Simulation summary

| Crystal | System | Functional | Remark | log10[uptake rate on Ru(0001) / uptake rate on SiOCH] at 150 °C |
|---|---|---|---|---|
| bare Ru(0001) against SiOCH (modelled by methylated amorphous SiO2 with 2.8 Si-CH3 and 1.4 OH per nm²) | initial uptake of tricarbonyl(trimethylenemethane)ruthenium after the inhibitor iodoethane (100 Pa; a full layer wherever it stays), P_prec = 10 Pa | transition-state theory on r2SCAN+rVV10 (no better than guessing on published processes) | this method missed its lab check on sticking probabilities; first steps on ideal surfaces, not a film's selectivity; one patch of a glass that a learned potential made; the slab may have a lower form; this approach missed its lab check on selectivity; uptake on Ru(0001) is rough; uptake on SiOCH may be too low | -0.6 |